Simulation summary

H5NCl2 (Imm2) was studied in PET-OMat-S+D3(BJ) (machine-learned potential), where its lowest optical phonon at the zone centre (negative if imaginary) equals 76.41 cm⁻¹.
Within BLYP, hcp elemental ruthenium is found to have a density of states within about 0.2 eV of the Fermi level of 0.894 states/eV per atom and a mean Fermi velocity of 6.329 10⁵ m/s.
Ta$_{2}$CoZn (P4/mmm, tetragonal) was studied in hybrid DFT (HSE06), where its lowest optical phonon at the zone centre (negative if imaginary) equals 98.63 cm⁻¹.
Within DFT (r2SCAN), Sr$_{3}$Fe$_{2}$O$_{5}$ (Cmmm, orthorhombic) is found to have a formation energy of -2.33 eV per atom.
Within DFT (PBEsol), EuCuSCl (P4/nmm) is found to have a density of 6.181 g/cm³, a mean distance to the nearest neighbour of 2.624 Å, a lattice constant a of 4.269 Å, a lattice constant c of 8.344 Å and a mean distance from the Cl site to its 8 nearest neighbours of 2.924 Å.
Within DFT (PBEsol), Ca4P2HBr (R-3m) is found to have a volume of 23.6 Å³ per atom.
TiV$_{2}$TaC$_{4}$ (P2/m, monoclinic) was studied in DFT (r2SCAN), where its density equals 8.011 g/cm³, its mean distance to the nearest neighbour equals 2.121 Å, its lattice constant a equals 5.235 Å, its lattice constant b equals 3.034 Å, its lattice constant c equals 5.243 Å and its β of the conventional cell equals 109.5 °.
Ca$_{2}$MnS$_{3}$ (P$\bar{3}$m1, trigonal) was studied in MACE-MPA-0 (machine-learned potential) (remark: not the ground state), where its elastic constant C44 equals 37.86 GPa, its Poisson's ratio (Hill average) equals 0.267, its longitudinal speed of sound in a polycrystal equals 6.111 km/s, its transverse speed of sound in a polycrystal equals 3.444 km/s and its elastic Debye temperature equals 410.7 K.
LaIr$_{2}$Sn$_{2}$ (I4/mmm, tetragonal) (cell parameters taken from LaIr$_{2}$Ga$_{2}$) was studied in SCAN, where its density of states within about 0.2 eV of the Fermi level equals 0.481 states/eV per atom.
Within DFT (PBEsol), Sr$_{4}$In$_{2}$Au$_{6}$Sn$_{3}$Ge$_{5}$ (Fmm2, orthorhombic) is found to have a volume of 22.9 Å³ per atom.
Within HSE06+D3(BJ), C22H12S2 (P21) is found to have a calculated band gap of 2.08 eV.
Within r2SCAN+rVV10+SOC, ZrHfSe$_{2}$Te$_{2}$ (P2/m, monoclinic) (+3% [100] uniaxial strain, lateral dimensions fixed) is found to have an energy relative to the unstrained cell of 2.343 meV/atom and a uniaxial stress, positive in tension of 0.811 GPa.